We ran DFT-HSE06 on Nb1 Se8 Ta2 V1 (P-1) (remark: not the ground state) and found that its theoretical band gap is 0.00 eV.
We ran GW (G0W0 from PBE) on Br1 K1 O3 (R3m) and found that its theoretical band gap is 6.32 eV.